Simulation summary

1. gas-phase dissociation SiH2(tBu) → SiH2 + tBu: PBE0-D3(BJ)//ωB97X-D3(BJ) (remark: not checked against measurements) D_0 2.42 eV
2. aqueous oxidation of the Si-H bond of Si(SiH3)2F-H (a cluster model of silicon) by H2O2 with HF, 1 mol dm⁻³ preassociated etchant, 3 further water molecules treated explicitly, oxidation in one elementary step: ωB97M-V/C-PCM//B3LYP-D4 (remark: this method missed its lab check) G_rel of the reactant complex (RC) at 25 °C, with the infinitely separated reactants set to zero 23.5 kJ/mol, Gibbs free energy of activation relative to the separated reactants at 25 °C (Si–O and H–O forming, Si–H and O–O breaking, 4 H transferred) 109.3 kJ/mol, ΔGPC relative to isolated reactants (T = 25 °C) -423.3 kJ/mol
3. a-In–Ga–Zn–O with cation ratio In:Ga:Zn = 1:2:1, Ga atom (bonded to 4 O; to 5 O without the defect; 2.68 Å from the defect) at an O vacancy holding one H (charge +1; as H on metal; the missing O was bonded to 3 Ga; nearest metals Ga at 1.7 Å, Ga at 2.7 Å, Zn at 3.2 Å, Ga at 3.3 Å and Zn at 3.5 Å): HSE06 on r2SCAN geometries (remark: such values missed their lab check; a learned potential made the glass) ⁷¹Ga quadrupolar coupling constant C_Q -15.2 MHz
4. one Cr atom on free-standing pristine monolayer 1T-HfSe2: r2SCAN+rVV10 (remark: this method missed its lab check; may not be converged) transition-state energy relative to the isolated atom, for passage through the sheet 0.58 eV, ΔETS for passing through the sheet (ref. bulk Cr) 4.33 eV
5. ZnTe (F4̄3m), substitutional Al on the Zn site, using elemental reference phases for the atomic chemical potentials: rev-vdW-DF2 with HSE06 band edges (remark: not checked against measurements) energy of defect formation with the Fermi level at the gap centre 0.37 eV, q minimizing the formation energy E_f(q) at EF = Eg/2 above the VBM 1 e
6. amorphous SiO₂ with 4.1 OH/nm², reaction O-H* + HfCp(NMe2)3 → O-Hf(C5H5)(NMe2)2* + HNMe2 (HfCp(NMe2)3 = (cyclopentadienyl)tris(dimethylamido)hafnium) at a full inhibitor layer of butylphosphonic acid (bound by BuPO3H2 + OH* → PC4H10O3* + H2O; 3.4 per nm²), 10 Pa gas pressure, 1.45 nm² cell: transition-state theory on optB88-vdW//r2SCAN+rVV10 (remark: not checked against measurements; from a constrained structure, not a true saddle; one patch of a glass that a learned potential made; the slab has a lower form; the true top may be higher; with estimated vibrations) decadic logarithm of the rate coefficient in s⁻¹ for reaction out of the adsorbed state at 250 °C -13.3
7. CHF3 adsorbed on amorphous InGaZnO4 with 6.9 OH per nm², coverage 0.86 per nm², intact: rev-vdW-DF2//r2SCAN+rVV10 (remark: not checked against measurements; one small patch, and a learned potential made the glass; the surface is metastable, as it has a lower form) energy of adsorption, negative when adsorption is favorable -0.41 eV
8. uncharged aqueous species [Ru(C₄H₃O₆)(H₂O)₃], octahedral, doublet, ligand bound by 1 alcohol O and 2 carboxyl O, protonated at alcohol O; ligand, in any protonation state: L-tartrate: ωB97M-V/SMD//B3LYP-D4 with no outer waters HOMO eigenvalue -8.967 eV, lowest unoccupied MO energy (orbital may be spatially diffuse) -0.481 eV, continuum solvation energy -303.0 kJ/mol, electric dipole moment 25.60 D
9. surface-bound SiF₂ on (101̄1)-oriented hexagonal MoSi₂ with silicon termination: detailed balance with unit sticking on rev-vdW-DF2 (remark: this method missed its lab check on binding energies) log10(k_des/s⁻¹) at 200 °C -4.9, log10(k_des/s⁻¹) at 300 °C -1.2, log10(k_des/s⁻¹) at 400 °C 1.4
10. gaseous Nb(O)Me3, name: trimethyloxoniobium: B2GP-PLYP-D3(BJ)//ωB97X-D3(BJ) (remark: not checked against measurements) vertical IE 9.95 eV, AIE 9.17 eV, VEA -0.12 eV, adiabatic electron affinity Eea 0.54 eV, vertical detachment energy of the anion 0.98 eV
11. isolated neutral Pd–Pt atom pair, most stable electronic state found: scalar-relativistic r2SCAN highest occupied molecular orbital (HOMO) energy at r = 0.9 Å -5.16 eV, highest occupied molecular orbital (HOMO) energy at r = 1 Å -5.23 eV, highest occupied molecular orbital (HOMO) energy at r = 1.1 Å -5.29 eV, highest occupied molecular orbital (HOMO) energy at r = 1.2 Å -4.75 eV, highest occupied molecular orbital (HOMO) energy at r = 1.3 Å -4.17 eV, highest occupied molecular orbital (HOMO) energy at r = 1.4 Å -3.60 eV
12. Ir4 cluster on Mo(110), most stable configuration found, no reaction with the surface: GGA-PBEsol (remark: the same calculation in r2SCAN+rVV10 missed its lab check) Eb/n relative to isolated adatoms (positive = attractive) 0.23 eV, single-atom removal energy, referenced to an isolated adatom on the surface 0.43 eV, ΔE per atom relative to bulk metal 0.01 eV, energy released per atom on forming the adsorbed cluster from free gas-phase atoms (positive if exothermic) 8.37 eV, fragmentation energy into adsorbed clusters of 2 and 2 atoms 0.69 eV
13. AlH₃(ads) on Al₃Sc(111) with Al/Sc termination: optB88-vdW//rev-vdW-DF2 (remark: the same calculation in rev-vdW-DF2 missed its lab check; some starts fell apart, so it may be short-lived) Ead (negative = bound) -1.85 eV, formation energy using bulk aluminum and the gas-phase H₂ molecule as references -0.65 eV
14. a-In–Ga–Zn–O with cation ratio In:Ga:Zn = 1:3:2, O atom (neighbours Zn at 1.94 Å (which has 4 O), In at 2.05 Å (6 O), Zn at 2.07 Å (6 O), Zn at 2.14 Å (5 O)), melt-quench model no. 2, without defects, 1 eV smearing, energy calibration from the experimental ZnO peak position: LAK with a full core hole on r2SCAN geometries (remark: not checked against measurements; a learned potential made the glass) O K-edge absorption cross section at the 1st of 2 peaks 1.03 Mb, O K-edge absorption cross section at the 2nd of 2 peaks 0.74 Mb
15. the reaction HN(CH3)2* → N(CH3)2* + H* on Si-terminated HfSi(210) (axes b < c < a): rev-vdW-DF2 N-H bond length in the transition state (breaking bond) 1.59 Å, magnitude of the imaginary frequency at the transition state in the rigid-slab approximation 761 cm^-1, net adsorbate charge at the transition state from Bader analysis -0.63 e, ΔE_ZPE‡ for the forward reaction -0.24 eV
16. amorphous Al₂O₃ with 7.2 OH/nm², reaction [C6H5N]H* + Mo(NMe2)4 → [C6H5N]Mo(NMe2)3* + HNMe2 (Mo(NMe2)4 = tetrakis(dimethylamido)molybdenum) at a full inhibitor layer of aniline (bound by aniline + OH* → C6H6N* + H2O; 4.5 per nm²), less one molecule per cell,, 10 Pa gas pressure, 1.11 nm² cell: transition-state theory on r2SCAN+rVV10 (remark: not checked against measurements; an unconfirmed saddle; its electronic state is in doubt; one patch of a glass that a learned potential made; the separated products may be too high; the slab has a lower form; with estimated vibrations) log10 of the site-normalised net rate (s⁻¹) at 150 °C, parallel reactions not considered -25.8, log10 of the site-normalised net rate (s⁻¹) at 250 °C, parallel reactions not considered -21.9, log10 of the site-normalised net rate (s⁻¹) at 350 °C, parallel reactions not considered -19.2